crystal & space group & case & functional & remark & theoretical bandgap of the fault-free crystal [eV] \\
\hline
GaN & P63mc & I1 stacking fault on (0001), under 3% tensile strain along the plane's normal, counting the work against that constant stress, repeated every 51 Å & TASK on r²SCAN geometries & not checked against measurements & 2.759 \\